Computed values

We ran HSE12s on trigonal Ag₂CoCu₃(11-20) [P-3m1, no. 164] (thickness t = 8.0 Å) (remark: doubtful: the cells may be in different spin or electronic states, so their differences needn't come from the stated change) and found that its N(E) within ~0.2 eV of EF is 0.291 states/eV per atom, its degree of spin polarisation around EF is 0.20 % and its highest spin magnetic moment among all atomic sites is 2.604 Bohr magnetons.

When orthorhombic IrPtSi₂Zr₂(010) [Pmn2₁, no. 31] (thickness t = 13.1 Å) is calculated with r2SCAN meta-GGA, the N(E) within ~0.2 eV of EF is 0.544 states/eV per atom.

When tetragonal CaCoGe₂Mn(100) [I-4m2, no. 119] (thickness t = 7.9 Å) is calculated with r2SCAN meta-GGA, the N(E) within ~0.2 eV of EF is 0.544 states/eV per atom, the degree of spin polarisation around EF is -9.96 % and the highest spin magnetic moment among all atomic sites is 3.635 Bohr magnetons.

We ran r²SCAN+D3(BJ) on a two-dimensional structure of monoclinic MoTe₆V₂ [C2/m, no. 12] (N = 2 layers) (remark: doubtful) and found that its N(E) within ~0.2 eV of EF is 0.314 states/eV per atom.

We ran r2SCAN meta-GGA on the (10-11) surface of Ta7V6 [R-3m] (8.6 Å film) and found that its N(E) within ~0.2 eV of EF is 1.177 states/eV per atom.

When hexagonal AsCrTi [P-62m, no. 189] is calculated with HSE06 hybrid DFT, the N(E) within ~0.2 eV of EF is 0.314 states/eV per atom.

When tetragonal Co₂Ge₂Pd(101) [P4/mbm, no. 127] (thickness t = 8.8 Å) is calculated with HISS, the N(E) within ~0.2 eV of EF is 0.155 states/eV per atom, the degree of spin polarisation around EF is 26.46 % and the highest spin magnetic moment among all atomic sites is 1.876 Bohr magnetons.

We ran r2SCAN meta-GGA on orthorhombic GeS₂Sc₃ [Immm, no. 71] and found that its N(E) within ~0.2 eV of EF is 0.299 states/eV per atom.